Simulation summary

[r2SCAN+D3(BJ)-ATM] O₈Ti₃Zr (Cm, No. 8), biaxially strained by +2.4% in the (100) plane, cell otherwise fixed (remark: doubtful): hole effective mass (harmonic mean over directions) = 5.057 m0